Computed values

Crystal, Symmetry, Case, Method, Remark, Result
Cd4ZnS4Te, R3m, "Au substituting for Cd (site 4 of 4), 1 in 16", DFT (r2SCAN), doubtful, total magnetic moment per cell 0.261 μ_B; highest spin magnetic moment among all atomic sites 0.029 μ_B
KNaLaNbO5, P4/nmm, "Sn substituting for Nb, 1 in 4", DFT-PBEsol, -, theoretical maximum gap around the Fermi energy 3.528 eV; theoretical energy gap between occupied and unoccupied states 0.000 eV
Al2Ca2Se5, "P-3m1, trigonal", "neutral vacancy on the Se sublattice (6-fold site), 36-atom simulation cell", r2SCAN+D3(BJ), -, mean outward relaxation of the nearest neighbours around the defect -0.017 Å; max. displacement of host atoms 0.042 Å
NiRu6Ta5, "Immm, orthorhombic", -, DFT-PBEsol, -, formation energy from the elements -0.30 eV atom⁻¹